First-principles data

compound	space group	case	theory	remark	result
alpha-quartz SiO2	-	(Li_i + C_O) complex	DFT (r2SCAN)	-	transition level above valence band (0/-1) 3.53 eV
PbSb2O6-type SrSb2O6	P-31m	(0001) surface, ending in half a plane of Sr over 3 O, from the bulk band edges	DFT (r2SCAN)	-	ionization potential 5.22 eV
brownmillerite-type Ca2Al2O5	-	Cr_Al center, site 4a: 0 0 0.49	r²SCAN with HSE06 band edges	-	transition level above valence band (+2/+1) 0.29 eV; transition level below conduction band (+2/+1) 5.01 eV; transition level above valence band (+1/0) 1.50 eV; transition level below conduction band (+1/0) 3.80 eV; transition level above valence band (0/-1) 4.49 eV; transition level below conduction band (0/-1) 0.81 eV
AlSiO3	P-31m	Cl on O's site	r²SCAN with HSE06 band edges	-	emission width at 300 K (hole capture at charge 0) 0.87 eV
cinnabar-type HgSe	-	Hg_i center	DD-RSH-CAM	further charges may be stable	transition level above valence band (+2/+1) 1.42 eV; transition level below conduction band (+2/+1) 0.06 eV; transition level above valence band (+1/0) 1.47 eV; transition level below conduction band (+1/0) 0.01 eV
anatase TiO2	I41/amd	N_i center	r²SCAN with HSE06 band edges	-	transition level above valence band (+5/+3) 1.29 eV; transition level below conduction band (+5/+3) 2.35 eV
monoclinic bismuth cobalt aluminum oxide Bi4CoAl7O18	P2	(100) slab, terminated by Bi over AlO4, from the bulk band edges	hybrid DFT (HSE06)	-	electron affinity 1.78 eV
tetragonal silver beryllium tin selenide Ag2BeSnSe4	I-4	Al_Be center	r²SCAN+rVV10 with HSE06 band edges	-	transition level above valence band (+1/0) 1.42 eV; transition level below conduction band (+1/0) 0.02 eV
monoclinic barium strontium oxide Ba5SrO6	C2/m	Ni_Sr center	r²SCAN with HSE06 band edges	-	transition level above valence band (-1/-2) 3.15 eV; transition level below conduction band (-1/-2) 0.33 eV
gallium nitride GaN	-	interstitial germanium diffusion, doubly positive	RPA+ on HSE06's orbitals	this method missed its lab check	migration barrier (within the (0 0 1) plane) 0.81 eV
X2-Lu2SiO5	C2/c	(001) surface, ending in Lu over O, from the bulk band edges	DFT (r2SCAN)	-	electron affinity 0.13 eV
Mg3BiN	Pm-3m	Co on Mg's site, in the growth that favours it most	r²SCAN with HSE06 band edges	-	formation energy with Fermi level in mid gap 1.57 eV